crystal  space group  method  atomic volume [Å3/atom]
CaSnCl6  R-3  DFT-HSE06  27.3